DFT results

We ran HSE06 on r2SCAN geometries on an O atom (bonded to 2 In and 2 Zn; 2.98 Å from the defect) at an O vacancy holding two H (charge 0; as two H on metals; the missing O was bonded to 2 In, 1 Ga and 1 Zn; nearest metals Zn at 2.0 Å, Ga at 2.4 Å, In at 2.5 Å, In at 2.5 Å and Ga at 3.3 Å) in low-density amorphous structure of InGaZnO₄ at 4.75 grams per cubic centimetre (remark: such values missed their lab check; a learned potential made the glass) and found that its ¹⁷O QCC (C_Q) is 3.16 MHz.

When the etch step (*O)3SiCl + HF(g) + H2O(g) → (*O)3SiF + HCl(g) + H2O(g) (HF replacing Cl, with H2O as the proton's relay) on α-cristobalite SiO₂(101) with a surface Cl concentration of 4.9 × 10¹⁴ atoms/cm² (1.63 nm² cell) is calculated with HSE06-D3(BJ)//r2SCAN+rVV10 with a ωB97M-V cluster correction (remark: not checked against measurements), the E_coads (both molecules before reaction, negative when bound) is -0.71 eV, the ΔE (separated reactants → separated products) is -0.48 eV, the final-state energy relative to the separated reactants (products still adsorbed) is -1.02 eV and the E_des (both gaseous products together) is 0.53 eV.